W(110) surface carrying 4.7 adsorbed hydrogen atoms per nm², with no termination before adsorption, cell area 0.85 nm²
functional: r2SCAN+rVV10
remark: from a provisional projection
⟨ICOHP⟩ of intact W–W back bonds, before modification, surface W sites taking up 1 added H: -2.60 eV
avg. ICOHP (W–W back bonds, intact), after modification, surface W bound to 1 added H: -2.52 eV